{"formula": "MgCd3Te4", "sg": "Amm2, orthorhombic", "xc": "hybrid DFT (HSE06)", "high-frequency dielectric constant": 6.43, "index of refraction": 2.54, "optical anisotropy Δn": 0.006, "optical reflectivity at photon energies below Eg": 0.189, "clamped-ion polarisability [Å³ per formula unit]": 42.2}
{"formula": "Zn2CoTeO6", "sg": "C2/c, monoclinic", "xc": "hybrid DFT (HSE06)", "high-frequency dielectric constant": 3.76, "index of refraction": 1.94, "optical anisotropy Δn": 0.096, "optical reflectivity at photon energies below Eg": 0.102, "clamped-ion polarisability [Å³ per formula unit]": 13.1}
{"formula": "Na2Ca3Si3O10", "sg": "C2/c, monoclinic", "xc": "DFT (r2SCAN)", "high-frequency dielectric constant": 2.64, "vibrational part of the static dielectric constant": 4.21, "index of refraction": 1.63, "optical anisotropy Δn": 0.033, "optical reflectivity at photon energies below Eg": 0.057, "clamped-ion polarisability [Å³ per formula unit]": 20.0}
{"formula": "GaZr2(PO4)3", "sg": "R-3c", "xc": "hybrid DFT (HSE06)", "high-frequency dielectric constant": 2.98, "index of refraction": 1.73, "optical anisotropy Δn": 0.056, "optical reflectivity at photon energies below Eg": 0.071, "clamped-ion polarisability [Å³ per formula unit]": 25.2}
{"formula": "LiInMo3O8", "sg": "P3m1, trigonal", "xc": "hybrid DFT (HSE06)", "high-frequency dielectric constant": 5.80, "index of refraction": 2.41, "optical anisotropy Δn": 0.564, "optical reflectivity at photon energies below Eg": 0.171, "clamped-ion polarisability [Å³ per formula unit]": 21.1}
{"formula": "BaNiTeO6", "sg": "P312, trigonal", "xc": "hybrid DFT (HSE06)", "high-frequency dielectric constant": 4.26, "index of refraction": 2.06, "optical anisotropy Δn": 0.378, "optical reflectivity at photon energies below Eg": 0.121, "clamped-ion polarisability [Å³ per formula unit]": 16.0}
{"formula": "TiSnO4", "sg": "Cmmm", "xc": "hybrid DFT (HSE06)", "high-frequency dielectric constant": 4.78, "index of refraction": 2.19, "optical anisotropy Δn": 0.244, "optical reflectivity at photon energies below Eg": 0.139, "clamped-ion polarisability [Å³ per formula unit]": 8.99}
{"formula": "ZnBeSe2", "sg": "P-4m2, tetragonal", "xc": "DFT (r2SCAN)", "high-frequency dielectric constant": 5.97, "vibrational part of the static dielectric constant": 2.65, "index of refraction": 2.44, "optical anisotropy Δn": 0.023, "optical reflectivity at photon energies below Eg": 0.176, "clamped-ion polarisability [Å³ per formula unit]": 11.8}
{"formula": "Rb2NaBiF6", "sg": "Fm-3m, cubic", "xc": "hybrid DFT (HSE06)", "high-frequency dielectric constant": 2.19, "index of refraction": 1.48, "optical anisotropy Δn": 0.000, "optical reflectivity at photon energies below Eg": 0.037, "clamped-ion polarisability [Å³ per formula unit]": 12.3}
{"formula": "RhTe6Br3", "sg": "R-3c, rhombohedral", "xc": "hybrid DFT (HSE06)", "high-frequency dielectric constant": 9.41, "index of refraction": 3.07, "optical anisotropy Δn": 0.738, "optical reflectivity at photon energies below Eg": 0.258, "clamped-ion polarisability [Å³ per formula unit]": 54.3}
{"formula": "Cu3TaTeSe3", "sg": "R3m, rhombohedral", "xc": "hybrid DFT (HSE06)", "high-frequency dielectric constant": 6.37, "index of refraction": 2.52, "optical anisotropy Δn": 0.047, "optical reflectivity at photon energies below Eg": 0.187, "clamped-ion polarisability [Å³ per formula unit]": 29.0}
{"formula": "CoZrSbO6", "sg": "P42nm", "xc": "r2SCAN+U and HSE06", "high-frequency dielectric constant": 4.92, "vibrational part of the static dielectric constant": 26.8, "index of refraction": 2.22, "optical anisotropy Δn": 0.060, "optical reflectivity at photon energies below Eg": 0.143, "clamped-ion polarisability [Å³ per formula unit]": 14.1}
{"formula": "AgScF5", "sg": "Immm, orthorhombic", "xc": "r2SCAN and HSE06", "remark": "has imaginary modes", "high-frequency dielectric constant": 2.47, "index of refraction": 1.57, "optical anisotropy Δn": 0.151, "optical reflectivity at photon energies below Eg": 0.050, "clamped-ion polarisability [Å³ per formula unit]": 8.41, "wavenumber of the highest-lying longitudinal polar phonon [1/cm]": 685}
{"formula": "K3SbTe3", "sg": "P213, cubic", "xc": "r2SCAN and r2SCAN+rVV10", "high-frequency dielectric constant": 4.83, "vibrational part of the static dielectric constant": 3.17, "index of refraction": 2.20, "optical anisotropy Δn": 0.000, "optical reflectivity at photon energies below Eg": 0.140, "clamped-ion polarisability [Å³ per formula unit]": 36.6}
{"formula": "KH3PO3F", "sg": "P21/c, monoclinic", "xc": "hybrid DFT (HSE06)", "high-frequency dielectric constant": 2.08, "index of refraction": 1.44, "optical anisotropy Δn": 0.028, "optical reflectivity at photon energies below Eg": 0.033, "clamped-ion polarisability [Å³ per formula unit]": 7.04}
{"formula": "CdAl4P4Se", "sg": "R3m, rhombohedral", "xc": "hybrid DFT (HSE06)", "high-frequency dielectric constant": 7.07, "index of refraction": 2.66, "optical anisotropy Δn": 0.058, "optical reflectivity at photon energies below Eg": 0.205, "clamped-ion polarisability [Å³ per formula unit]": 34.9}